Computed values

crystal & symmetry & system & functional & remark & net spin moment of the cell [μB] & largest spin moment on one atom [μB] \\
\hline
rhombohedral CsS2Sc & R-3m, No. 166 & Pb incorporated on the Sc sublattice, site fraction 1/7 & rev-vdW-DF2 & doubtful: the moment doesn't fit the electron count, so bands are partly filled on this k-mesh & 0.570 & 0.081 \\
ReO3-type O3W & - & Ga incorporated on the W sublattice, site fraction 1/8 & DFT-PBEsol & doubtful & 3 & 0.261 \\